Compound	Space group	Theory	Result
LaAuO2	R-3m, rhombohedral	hybrid DFT (HSE06)	calculated direct band gap 3.84 eV; crystal density 7.90 g/cm3; energy above the convex hull of competing phases 25 meV per atom
potassium hydroxide	P4/nmm, tetragonal	hybrid DFT (HSE06)	calculated direct band gap 5.74 eV